Computed values

Calculations on Im-3m Ta(110) on I4/mmm Tb2O2Te(102), fit 2 with r2SCAN+rVV10 (remark: this method failed a lab check: work of separation) yield a W_sep of 1.45 J/m².

Calculations on Pmmn Cu₃Sn (001) grown on I4̄2d CdGeAs₂ (110) with r2SCAN+rVV10 (remark: this method failed a lab check: work of separation) yield a W_sep of 1.29 J/m².

Calculations on F4̄3m LuNiSb (110) grown on P6₃/mmc MoTe₂ (0001) with r2SCAN+rVV10 yield a W_sep of 0.783 J/m², a shortest interfacial contact distance of 2.52 Å and an interface dipole of -0.393 eV.

Calculations on the Pd (111)–orthorhombic perovskite-structured YAlO₃ (001) interface with r2SCAN+rVV10 (remark: this method failed a lab check: a work of adhesion's change between two substrates) yield a W_sep of 1.50 J/m², a W_adh (upper limit 2 × metal surface energy) of 1.50 J/m² and a wetting angle of 102 deg.

Calculations on Fm3̄m ZrB₁₂ (100) grown on Fm3̄m YB₁₂ (100) with r2SCAN+rVV10 yield a W_sep of 6.00 J/m², a shortest interfacial contact distance of 1.78 Å and a ΔΦ (ZrB₁₂ relative to YB₁₂) of -0.968 eV.

Calculations on Ia3̄ Mg₃P₂ (110) grown on F4̄3m InP (110) with r2SCAN+rVV10 yield a W_sep of 1.65 J/m², a shortest interfacial contact distance of 2.48 Å and an interface dipole of -0.601 eV.

Calculations on P4/mmm NbIr (110) grown on Im3̄m W (110), coincidence cell 2 with r2SCAN+rVV10 yield a W_sep of 5.83 J/m², a shortest interfacial contact distance of 2.55 Å and a ΔΦ (NbIr relative to W) of -0.366 eV.

Calculations on the Ir (111)–rutile-structured MgF₂ (100) interface with r2SCAN+rVV10 (remark: this method failed a lab check: a work of adhesion's change between two substrates) yield a W_sep of 0.350 J/m², a W_adh (upper limit 2 × metal surface energy) of 0.350 J/m² and a wetting angle of 152 deg.

With r2SCAN+rVV10, we obtain for TiN(001) on Ta-ended Ta2N(10−11) (ε-Fe2N structure) a W_sep of 2.87 J/m², a W_adh (upper limit 2 × metal surface energy) of 2.87 J/m², a wetting angle of 52.5 deg and a separation between the metal and substrate slabs of 1.81 Å.

Calculations on F4̄3m CdSe (110) grown on Immm K₂PtS₂ (011) with r2SCAN+rVV10 yield a W_sep of 0.398 J/m², a shortest interfacial contact distance of 2.66 Å and an interface dipole of 1.84 eV.

With r2SCAN+rVV10, we obtain for the CuZn (110)–Ti-terminated 211 MAX-structured Ti₂GaC (0001) interface a W_sep of 4.01 J/m², a W_adh (upper limit 2 × metal surface energy) of 3.23 J/m², a wetting angle of 0 deg and a separation between the metal and substrate slabs of 2.21 Å.

Calculations on Pm3̄m LaMg (100) grown on P3̄m1 AgScSe₂ (101̄0) with r2SCAN+rVV10 (remark: this method failed a lab check: work of separation) yield a W_sep of 2.13 J/m².

With r2SCAN+rVV10, we obtain for R3̄m B (011̄2) grown on P3̄m1 CaZn₂As₂ (0001) a W_sep of 1.78 J/m², a shortest interfacial contact distance of 1.98 Å and an interface dipole of 0.932 eV.

With r2SCAN+rVV10, we obtain for Pnma PtSi (100) grown on P6₃/mmc YCuO₂ (112̄0), coincidence cell 3 (remark: this method failed a lab check: work of separation) a W_sep of 2.17 J/m².

Calculations on I4/mmm Bi₂O₂Se (101) grown on P3̄m1 SrMg₂As₂ (0001), coincidence cell 2 with r2SCAN+rVV10 yield a W_sep of 1.08 J/m², a shortest interfacial contact distance of 1.94 Å and an interface dipole of -0.121 eV.

Calculations on Pm-3m KTaO3(110) on I-42d CuGaSe2(110) with r2SCAN+rVV10 yield a W_sep of 0.890 J/m², a shortest interfacial contact distance of 1.90 Å and an interface dipole of -1.36 eV.

With r2SCAN+rVV10, we obtain for P6/mmm ScB2(0001) on Pa-3 SrN2O6(111) (remark: this method failed a lab check: work of separation) a W_sep of 6.98 J/m².

Calculations on R3̄m SrCN₂ (011̄2) grown on Pnma Ca₃AsN (100) with r2SCAN+rVV10 yield a W_sep of 0.911 J/m², a shortest interfacial contact distance of 2.40 Å and an interface dipole of 0.602 eV.

With r2SCAN+rVV10, we obtain for I4₁/a AgTcO₄ (001) grown on Fm3̄m BaSe (100) a W_sep of 0.601 J/m², a shortest interfacial contact distance of 2.55 Å and an interface dipole of 1.26 eV.

Calculations on I4/mmm Ba₂ZrO₄ (001) grown on Fd3̄m Si (110), coincidence cell 2 with r2SCAN+rVV10 yield a W_sep of 0.992 J/m², a shortest interfacial contact distance of 1.64 Å and an interface dipole of -3.64 eV.

Calculations on R3̄m Ba₃P₂O₈ (0001) grown on P4₂/mnm TiO₂ (101) with r2SCAN+rVV10 yield a W_sep of 0.402 J/m², a shortest interfacial contact distance of 2.98 Å and an interface dipole of -0.493 eV.

Calculations on Fm3̄m AgCl (111) grown on P3̄m1 SnSe₂ (0001) with r2SCAN+rVV10 yield a W_sep of 0.501 J/m², a shortest interfacial contact distance of 2.76 Å and an interface dipole of 0.568 eV.

Calculations on P2₁/c Ba₂TiO₄ (101̄) grown on Cmcm Ta₃N₅ (001) with r2SCAN+rVV10 yield a W_sep of 1.79 J/m², a shortest interfacial contact distance of 1.92 Å and an interface dipole of -0.949 eV.

Calculations on P3̄m1 PtSe₂ (0001) grown on Pnma LaBO₃ (100) with r2SCAN+rVV10 (remark: this method failed a lab check: work of separation) yield a W_sep of 0.357 J/m².

With r2SCAN+rVV10, we obtain for I4/mcm Mo₂B (001) grown on Fm3̄m Co₂FeAl (100) a W_sep of 5.95 J/m², a shortest interfacial contact distance of 2.40 Å and a ΔΦ (Mo₂B relative to Co₂FeAl) of 0.622 eV.

With r2SCAN+rVV10, we obtain for I4̄2d AgGaS₂ (110) grown on I4̄2d AgAlS₂ (110), coincidence cell 2 a W_sep of 1.30 J/m², a shortest interfacial contact distance of 2.25 Å and an interface dipole of -0.0622 eV.

With r2SCAN+rVV10, we obtain for Cmcm TaB (001) grown on R3̄m RbHoSe₂ (101̄4) (remark: this method failed a lab check: work of separation) a W_sep of 1.05 J/m².

With r2SCAN+rVV10, we obtain for Pnma ZrPtGe (100) grown on Pnma FeB (210) a W_sep of 3.93 J/m², a shortest interfacial contact distance of 2.25 Å and a ΔΦ (ZrPtGe relative to FeB) of -1.59 eV.

Calculations on P6/mmm VB₂ (101̄1) grown on Pmmn Cu₃Sn (001) with r2SCAN+rVV10 yield a W_sep of 2.01 J/m², a shortest interfacial contact distance of 2.06 Å and a ΔΦ (VB₂ relative to Cu₃Sn) of 0.113 eV.

With r2SCAN+rVV10, we obtain for P4̄m2 InGaAs₂ (100) [zincblende (110)] grown on F4̄3m ZnTe (110) a W_sep of 1.16 J/m², a shortest interfacial contact distance of 2.42 Å and an interface dipole of 0.0898 eV.

With r2SCAN+rVV10, we obtain for C2/m CuAl (112̄) grown on Fm3̄m ThSe (100) a W_sep of 1.53 J/m², a shortest interfacial contact distance of 2.43 Å and a ΔΦ (CuAl relative to ThSe) of 1.66 eV.

Calculations on Fm-3m BaF2(111) on Fm-3m SnTe(111) with r2SCAN+rVV10 yield a W_sep of 0.290 J/m², a shortest interfacial contact distance of 2.84 Å and an interface dipole of -0.591 eV.